Q: What does r2SCAN with HSE06 band edges give for the Si(100)/ZrGe interface?
A: The electron barrier is 0.324 eV and the hole barrier is 0.795 eV.

Task: estimate the HSE06 + spin-orbit coupling result for the interface of InAs with AlSb, strained to AlAs₀.₂₅Sb₀.₇₅ (001).
Answer: electron barrier from the first layer into the second 1.29 eV, hole barrier from the first layer into the second -0.250 eV, calculated first layer's gap 0.307 eV and calculated second layer's gap 1.34 eV
In experiments on the interface of AlSb with InAs, the conduction band offset is 1.35 eV (in size). In experiments on the interface of InAs with AlSb, the valence band offset is 0.11 eV (AlSb's edge is the higher, 300 K).

Task: estimate the r2SCAN+rVV10 result for P-31c Ti6O(0001) on Pnma NiGe(001).
Answer: work of separation 3.93 J/m², shortest distance across 2.44 Å and contact potential 0.0272 eV

Q: What does r2SCAN+rVV10 give for Cmcm TiSi2(010) on P63/mmc K3Sb(0001)?
A: The shortest distance across is 3.19 Å and the interface dipole is 3.02 eV.

Q: What does r²SCAN give for the Ge(100)/ErSi interface?
A: The interface energy is -0.139 J/m².

Task: estimate the r2SCAN+rVV10 with HSE06 band edges result for RuAl(110) on Sr-ended SrHfO3(101) (orthorhombic perovskite structure).
Answer: electron barrier 2.36 eV

Q: What does r2SCAN+rVV10 give for Ga₂AsP(100) [zincblende (110)] deposited on tetragonal BaTiO₃(100), fit 4?
A: The work of separation is 0.743 J/m², the shortest distance across is 1.93 Å and the interface dipole is 0.996 eV.

Task: estimate the r²SCAN result for the a-ZrO₂–CaGa interface (remark: a learned potential made the glass; this method failed a lab check: effective work function on HfO₂).
Answer: effective work function 3.49 eV

Q: What does r2SCAN+rVV10 give for Mg(101̄0) deposited on Ag₂BaSnS₄(010) (remark: this method failed a lab check: work of separation)?
A: The work of separation is 1.14 J/m².

Task: estimate the r²SCAN result for Hf5O2 (C2/c) (remark: the crystal is unstable).
Answer: energy given off on taking up solid Ni 0.98 eV per Ni atom

Q: What does r2SCAN+rVV10 give for LuN(100) deposited on AlInP₂(100) [zincblende (110)]?
A: The work of separation is 0.829 J/m², the shortest distance across is 1.95 Å and the interface dipole is -2.09 eV.

Task: estimate the r²SCAN result for Mg₂VN₃ (Cmc2₁, no. 36).
Answer: bulk modulus 136 GPa